Simulation summary

DFT (r2SCAN) run on Al₃Co in Cmcm, neutral Co vacancy (V_Co), calculated in a cell of 24 atoms finished: mean outward shift of the defect site's first shell of neighbours = -0.019 Å, largest shift of a host atom = 0.113 Å
DFT (r2SCAN) run on RuCa₂Si₂(001) slab in C2/m, 8.8 Å slab finished: density of states within about 0.2 eV of the Fermi level = 0.717 states/eV per atom
hybrid DFT (HSE06) run on Pd₂PtRu₃Si₃ in Pm, Pb incorporated on the Pt sublattice (Pb_Pt), 1 of 4 replaced finished: density of states within about 0.4 eV of the Fermi level = 0.432 states/eV per atom
DFT (LDA) run on Nb₂Se₃ in P3m1, 2D sheet, 1L (remark: doubtful: it includes the strain energy of another functional's geometry) finished: formation energy = -0.83 eV per atom
hybrid DFT (HSE06) run on ZrHfPbBaO₆ in F4̄3m finished: density = 8.178 g/cm³, mean distance to the nearest neighbour = 2.251 Å, mean distance from Hf to its 6 nearest neighbours = 2.077 Å, mean distance from Zr to its 6 nearest neighbours = 2.085 Å
hybrid DFT (HSE06) run on Ni₂Zr₃Si₄(110) slab in C2/m, 10.8 Å slab (remark: doubtful: it includes the strain energy of another functional's geometry) finished: surface energy = 1.96 J/m²
DFT (r2SCAN) run on FeTiSi in Pnma, neutral Si vacancy (V_Si), calculated in a cell of 24 atoms finished: density of states within about 0.4 eV of the Fermi level = 0.654 states/eV per atom
DFT-PBEsol run on Cu₂Y₃ in Cmmm finished: lowest optical phonon at the zone centre (negative if imaginary) = 86.23 cm⁻¹
hybrid DFT (HSE06) run on Ca3V2O8 in C2/m, Te substituting for Ca (site 2 of 2), 1 in 12 finished: substitution energy = 7.72 eV
DFT (r2SCAN) run on RuFeIr6 in P4/mmm, Co substituting for Fe, 1 in 4 finished: substitution energy = 0.48 eV
DFT (r2SCAN) run on Mg2Sc3Ag3 in C2/m, neutral Sc vacancy (next to 8 Ag and 6 Sc), 32-atom cell (remark: doubtful: the average over energy may be far from the value at the Fermi level itself, and can even change the other way) finished: density of states within about 0.4 eV of the Fermi level = 0.730 states/eV per atom
HISS run on orthorhombic silicon diarsenide, 2D sheet, 3-layer finished: electron affinity = 3.67 eV
r2SCAN+rVV10 run on Fe2Ni3Cu in P4/mmm (remark: doubtful: it includes the strain energy of another functional's geometry) finished: formation energy = -0.05 eV per atom
DFT (r2SCAN) run on ZnPdLa₂As₂O₂ in P4̄m2, S incorporated on the As sublattice (S_As), 1 of 8 replaced finished: substitution energy = -1.13 eV
hybrid DFT (HSE06) run on ZnCuRbS₂ in Cmme finished: volume = 24.0 Å³ per atom
DFT-PBEsol run on In₂Te, (100)-cut slab, around 9 angstroms thick, outermost indium swapped out for gold finished: work function = 4.91 eV
DFT (r2SCAN) run on chlorargyrite (silver chloride), (001) slab, 10.9 Å slab finished: ionization energy = 5.76 eV; vs experiment: AgCl (Fm-3m): ionisation energy 7.55 eV (UPS)
DFT-PBEsol run on HgIn₄Se₃ in Pmn2₁, neutral In vacancy (V_In) (site 1 of 3), relative to the pure elements, supercell of 32 atoms finished: formation energy = 0.43 eV
N12 run on Ni₂CaO₅ in Pmmn finished: theoretical band gap = 0.00 eV
DFT-PBEsol run on Sc₂Fe₂CSn₂(010) slab in C2/m, 6.7 Å slab finished: magnetic moment = 0.32 μB per atom
HISS+SOC run on ZnRhY, (101̄0)-cut slab, around 12 Å in thickness, indices relative to the ordered structure's axes, outermost Rh exchanged for Pd finished: work function = 3.10 eV
optB88-vdW run on Sr3Ni4Sb4 in I-42m, Ca substituting for Sr, 1 in 9 finished: density of states within about 0.4 eV of the Fermi level = 0.680 states/eV per atom
hybrid DFT (HSE06) run on MoRh in P4/mmm, (110) surface, 11.5 Å film finished: density of states within about 0.2 eV of the Fermi level = 0.635 states/eV per atom
OFR2 run on SrPdZnGe2 in I-4m2 finished: density of states within about 0.2 eV of the Fermi level = 0.339 states/eV per atom